Simulation summary

| Formula | Symmetry | System | Method | Result |
|---|---|---|---|---|
| GaAlAsSb | #160 | - | SevenNet-l3i5 (machine-learned potential) | energy of formation -0.28 eV/atom |
| TaW<sub>3</sub>S<sub>8</sub> | #25 | biaxially strained by +1% in the (010) plane | DFT-LDA | computed band gap 0.00 eV |
| HfSi3C4 | P3m1 | at 20 GPa | GFN1-xTB (tight binding) | computed band gap 0.94 eV |
| wurtzite BP | P63mc | -2% biaxial strain in the (0001) plane | PET-OMat-S+D3(BJ) (machine-learned potential) | energy relative to the unstrained cell 13.66 meV/atom; mean in-plane stress, positive in tension -9.906 GPa |